Calculated properties

| compound | symmetry | method | E_f [eV per atom] |
|---|---|---|---|
| Ni3PbS2Sb | R-3m | r2SCAN meta-GGA | -0.35 |